Simulation summary

compound & symmetry & system & method & remark & result & expt. \\
\hline
LaAgO2 & R-3m & (11-20) surface, 3.8 Å film & PBE+D3 & - & computed bandgap 2.80 eV & - \\
ilmenite magnesium titanium trioxide & - & - & LDA & doubtful: it includes the strain energy of another functional's geometry & enthalpy of formation -3.30 eV/atom & formation enthalpy -1571.8 kJ/mol (298 K) \\
ordered Bi2S2.5Te0.5 & C2/m & - & PBE+D3(BJ) & - & avg. distance from S to its 3 NNs 2.797 Å & - \\
SiC & P63mc & under +3.6% of biaxial strain in the (0001) plane & mBJ & - & computed largest energy gap near the Fermi level 2.879 eV; computed energy gap between occupied and unoccupied states 2.879 eV & unstrained SiC (4H, P63mc): band gap 3.3 eV \\
InGaAlP3 & P3m1 & - & PBE & - & computed bandgap 1.20 eV & - \\
ordered Ge0.9375Si0.0625 & P3m1 & neutral Ge vacancy defect (Vac_Ge) (site 10 of 15), 48-atom cell & PBE & doubtful & total spin moment per cell 0.422 Bohr magnetons; maximum site-projected spin moment 0.025 Bohr magnetons & - \\
In3PAsSb & Imm2 & (010) surface, 4.4 Å film & PBE+D3(BJ) & doubtful: it includes the strain energy of another functional's geometry & surface energy σ 0.54 J/m2 & - \\
ThPd4Al8 & C2/m & neutral antisite Th on the Pd sublattice (Th_Pd), 26-atom cell & r2SCAN & - & near-Fermi-level density of states (DOS, window half-width ≈ 0.4 eV) 0.352 states/eV per atom & - \\
NaLiY2Se4 & C2/m & (010) surface, 6.1 Å film & PBEsol & - & electron affinity (EA) 3.28 eV & - \\
Cd2ZnSeTe2 & Imm2 & - & PBEsol & - & harmonic average of the effective mass of holes over crystal directions 0.142 m₀ & - \\
InGaAl2Sb4 & Amm2 & Sn substitutional on Ga (Sn_Ga), 1 in 4 & r2SCAN & - & energy of substitution 0.97 eV & - \\
fcc gold & - & (111) surface, 9.4 Å film & PBEsol & - & work function 5.28 eV & work function 5.26 eV (fcc, single crystal, (111) face) \\